Calculations on iridium ditelluride (C2/m) (r2SCAN-relaxed structure, b < c < a) with PBEsol + Boltzmann transport with a constant mean free path (remark: the same calculation in r2SCAN missed its lab check; so anisotropic that a polycrystal's value can lie far from the mean) yield a 1/(e·abs(mean RH)) at 295 K of 1.66 ×10²² cm⁻³ and a μH/λ at 295 K (mean free path λ in nm) of 0.676 cm²/(V s). Calculations on CdTi₂ (I4/mmm) (r2SCAN-optimized geometry) with LAK + Boltzmann transport with a constant mean free path (remark: the same calculation in r2SCAN missed its lab check) yield a 1/(e·abs(mean RH)) at 295 K of 1.66 ×10²² cm⁻³ and a μH/λ at 295 K (mean free path λ in nm) of 1.77 cm²/(V s).